DFT results

When Ga substituting for Sn (Ga<sub>Sn</sub>) (next to 4 Sn) in SiSn (space group I-4m2) (site fraction 1/25) is calculated with DFT-r2SCAN, the lattice constant a is 4.208 Å, the cell length c is 30.32 Å, the ⟨d⟩ from the doped site to its 4 NNs is 2.608 Å and the ΔV/V (per-atom volumes) is -0.863 %. We ran DFT-PBEsol on Mo substituting for Fe in Co2FeAl (space group Fm-3m) (1 in 8) and found that its lattice constant a is 5.655 Å, its ⟨d⟩ from the doped site to its 8 NNs is 2.463 Å and its ΔV/V (per-atom volumes) is 1.531 %.